Calculated properties

formula, space group, system, method, result
Ga₂PAs, P3m1, [0001] axis strained uniaxially by +0.8%, PET-OMat-S+D3(BJ) (machine-learned potential), "strain energy per atom 0.671 meV per atom; σ (uniaxial, tension positive) 1.220 GPa"
GeSiO₄, I4₁md, [001] axis strained uniaxially by +0.75%, PET-OMat-S (machine-learned potential), "strain energy per atom 0.708 meV per atom; σ (uniaxial, tension positive) 3.380 GPa"
NaCl-type ytterbium monoselenide, -, (001)-plane biaxial strain: +3%, PET-OMat-S+D3(BJ) (machine-learned potential), strain energy per atom 27.04 meV per atom; average in-plane stress (tensile positive) 6.080 GPa
Ga₄TeSe₂S, R3m, [112̄0] axis strained uniaxially by -1.5%, PET-MAD-S 1.6+D3(BJ) (machine-learned potential), "strain energy per atom 1.487 meV per atom; σ (uniaxial, tension positive) -1.318 GPa"